Calculations on InAlPAs in No. 25 with GW (G0W0@PBE) yield a calculated smallest direct gap of 1.401 eV.
Calculations on MgFeO2 in No. 123 with SevenNet-l3i5 (machine-learned potential) yield a volume of 11.4 Å³ per atom.